According to PBEsol, Se substituting for As in LaAsTe (Pnma) (25% Se) has a unit cell dimension a of 7.745 angstrom, a b lattice parameter of 4.252 angstrom, a lattice constant c of 10.13 angstrom, an average distance from the dopant site to its 2 nearest neighbors of 2.542 angstrom and a volumetric strain based on volume per atom of 1.258 %.
At the PBEsol level, nitrogen on the oxygen site (N_O) (6-fold site) in Na3BiO4 (Cmmm) (under -0.8% of biaxial strain in the (001) plane (on the ordered crystal's own axes), 6.25% N) shows a unit cell dimension a of 6.659 angstrom, a b lattice parameter of 9.331 angstrom, a lattice constant c of 3.328 angstrom, an average distance from the dopant site to its 6 nearest neighbors of 2.384 angstrom and a volumetric strain based on volume per atom of 0.234 %.
According to PBEsol, In3GaN3As (P3m1) has a unit cell dimension a of 3.570 angstrom, a lattice constant c of 12.30 angstrom, a theoretical density of 6.496 g cm⁻³, an average nearest-neighbor distance of 2.186 angstrom and a min. internuclear distance of 2.112 angstrom.
According to PBEsol, a sheet of HfZrTaSe6 has a unit cell dimension a of 3.613 angstrom, a b lattice parameter of 18.82 angstrom and an out-of-plane distance between the outermost atoms of 3.260 angstrom.
According to PBE, silver on the magnesium site (Ag_Mg) (site 2 of 2) in Mg4GeSiO8 (P3m1) (25% Ag) has a unit cell dimension a of 6.253 angstrom, a lattice constant c of 4.916 angstrom, an average distance from the dopant site to its 6 nearest neighbors of 2.385 angstrom and a volumetric strain based on volume per atom of 7.137 %.
According to PBE, α-cristobalite GeO2 has a unit cell dimension a of 5.097 angstrom, a lattice constant c of 7.304 angstrom and a theoretical density of 3.662 g cm⁻³. When it is measured, a = 4.99, c = 7.06 Å (α-cristobalite type). When GeO2 (tetragonal, P42/mnm) is measured, the density is 6.24 g/cm³.
At the PBE level, nitrogen on the oxygen site (N_O) (next to 1 Hf and 2 Ti) in ordered Hf0.5Ti0.5O2 (Cm) (6.25% N) shows a unit cell dimension a of 12.96 angstrom, a b lattice parameter of 3.899 angstrom, a lattice constant c of 6.847 angstrom, an average distance from the dopant site to its 3 nearest neighbors of 2.119 angstrom and a volumetric strain based on volume per atom of 1.039 %.
At the PBE+D3(BJ) level, As substituting for Se (site 3 of 3) in Hf2Se3Te (P3m1) (1 in 12) shows a unit cell dimension a of 3.740 angstrom, a lattice constant c of 12.33 angstrom, an average distance from the dopant site to its 3 nearest neighbors of 2.644 angstrom and a volumetric strain based on volume per atom of -1.395 %.
According to PBEsol, Ni substituting for Ir in IrCo2 (P-3m1) (under -0.8% of biaxial strain in the (0001) plane, 12.5% Ni) has a unit cell dimension a of 2.589 angstrom, a lattice constant c of 12.14 angstrom, an average distance from the dopant site to its 12 nearest neighbors of 2.605 angstrom and a volumetric strain based on volume per atom of -0.444 %.
At the PBE level, Ni substituting for Cu in chalcopyrite CuGaSe2 (I-42d) (1 in 8) shows a unit cell dimension a of 5.680 angstrom, a lattice constant c of 11.29 angstrom, an average distance from the dopant site to its 4 nearest neighbors of 2.370 angstrom and a volumetric strain based on volume per atom of -0.342 %.
At the r2SCAN level, W substituting for Ta in AlTaO4 (Pbcn) (1 in 8) shows a unit cell dimension a of 4.469 angstrom, a b lattice parameter of 11.30 angstrom, a lattice constant c of 4.750 angstrom, an average distance from the dopant site to its 6 nearest neighbors of 1.986 angstrom and a volumetric strain based on volume per atom of -0.160 %.
According to PBEsol, Nb2MoN3 (P-6m2) has a unit cell dimension a of 2.911 angstrom and a lattice constant c of 8.499 angstrom.
According to PBE, V2AlC MAX phase (P63/mmc) has a unit cell dimension a of 2.914 angstrom, a lattice constant c of 13.15 angstrom, a theoretical density of 4.839 g cm⁻³, an average nearest-neighbor distance of 2.202 angstrom and a min. internuclear distance of 2.022 angstrom. In experiments on V2AlC (P63/mmc), a = 2.913, c = 13.14 Å (H phase (Cr2AlC type)) and the density is 4.8 g/cm³ (211 MAX phase).
According to PBEsol, ordered Si0.5Ge0.5O2 (P1) has a unit cell dimension a of 4.984 angstrom and a b lattice parameter of 7.187 angstrom.
At the r2SCAN level, cobalt on the ruthenium site (Co_Ru) in orthorhombic RuB2 (1 in 8) shows a unit cell dimension a of 2.866 angstrom, a b lattice parameter of 4.617 angstrom, a lattice constant c of 4.008 angstrom, an average distance from the dopant site to its 8 nearest neighbors of 2.123 angstrom and a volumetric strain based on volume per atom of -1.581 %.
According to r2SCAN, Ge substituting for Sb (site 2 of 2) in InAl2GaAs3Sb (P1) (16.7% Ge) has a unit cell dimension a of 7.226 angstrom, a b lattice parameter of 8.245 angstrom, a lattice constant c of 8.330 angstrom, an average distance from the dopant site to its 4 nearest neighbors of 2.471 angstrom and a volumetric strain based on volume per atom of -0.916 %.